DFT results

According to r2SCAN ΔSCF on r2SCAN+rVV10 geometries, a surface Hf atom (bonded to 6 O, and to Cl of the adsorbate; 1.1 Å below the adsorbate-free surface's top heavy atom) beside intact adsorbed TiCl4 on bare, unpassivated (001) surface of the monoclinic polymorph of HfO2 (coverage 0.95 per nm²) (remark: its lab check passed, but had no case like this; the surface is metastable, as it has a lower form; at best metastable, as a reacted form is lower; less sure for a transition metal in a compound) has a core-level Hf 4f7/2 binding-energy shift (relative to the substrate's own line) of 0.44 eV, an initial-state part of the Hf 4f7/2 shift (relative to the substrate's own line) of 0.40 eV and a final-state (screening) part of the Hf 4f7/2 shift (relative to the substrate's own line) of 0.04 eV.